First-principles data

Formula  Space group  Method  Result
CsRb2Ga3F12  R-3m, No. 166  r2SCAN shifted to the HSE06 gap  refractive index at 589 nm (E ⊥ c) 1.44; refractive index along the c axis at 589 nm 1.46
Sr2PtAmO6  P21/c  r2SCAN shifted to the HSE06 gap  refractive index n for 589 nm light polarised almost normal to the a–b plane 2.93; refractive index n_b at 589 nm 3.38; index of refraction at 4° to the a-axis for a wavelength of 589 nm 3.47
HfVO4  C2/m, No. 12  r2SCAN+U shifted to the HSE06 gap  index of refraction at 9° to the a-axis for a wavelength of 589 nm 2.02; refractive index n_b at 589 nm 2.08; refractive index n for 589 nm light polarised almost normal to the a–b plane 2.20
Bi2PdAuO6  P21/c, No. 14  r2SCAN shifted to the HSE06 gap  refractive index n_b at 589 nm 2.94; refractive index n for 589 nm light polarised nearly normal to the b–c plane 3.02; refractive index at 3° from [001] at a wavelength of 589 nm 3.30